Calculated properties

r2SCAN predicts that Zr4N2O5 (I4cm) (+2% biaxial strain in the (110) plane) has a strain energy of 11.55 meV per atom and a ⟨σ_∥⟩ (tension positive) of 7.538 GPa. N12 predicts that MnPt2Pd8 (C2/m) (moments aligned ferromagnetically) has a calculated band gap of 0.0 eV. HSE06+D3 predicts that C14H18Ag2Cl4N2 (C2/m) (biaxially strained by -1.5% in the (001) plane) has a calculated lowest direct band-gap energy E_dir of 1.669 eV, a strain energy of 0.383 meV per atom and a ⟨σ_∥⟩ (tension positive) of -0.402 GPa. LDA predicts that Ni3Sb2 (Ibam) (biaxially strained by +1% in the (001) plane) has a mean density of states in a window of roughly ±0.2 eV centred on E_F of 0.469 states/eV per atom. r2SCAN gives PbHgZnTe3 (I4mm) (at p = 3 GPa) a mean density of states in a window of roughly ±0.2 eV centred on E_F of 0.432 states/eV per atom. PET-MAD-S 1.6 (machine-learned potential) gives In3Ga3PSb5 (Pm) (remark: without LO-TO splitting) a highest optical phonon frequency at Γ of 300 cm⁻¹. PBEsol predicts that chalcopyrite CuGaS2 (I-42d) has a m_h* (harmonic average over directions) of 0.346 m0. When it is measured, the hole mass is 0.69 m_e (chalcopyrite). revTPSS predicts that LaCuO3 (R-3c) (-2% uniaxial strain along [0001]) has a mean density of states in a window of roughly ±0.2 eV centred on E_F of 0.265 states/eV per atom. SCAN predicts that BaCaCd4As4 (Cmmm) has a cell volume per atom of 25 Å³/atom. HSE06 gives Si5CSn4 (R3m) (at 1.5 GPa) a calculated band gap of 0.0 eV. PBEsol+DMFT predicts that Cr3Pt5 (P4/mmm) has a calculated band gap of 0.0 eV. PBEsol gives Fe2AlS2 (I4/mmm) a cell volume per atom of 15 Å³/atom.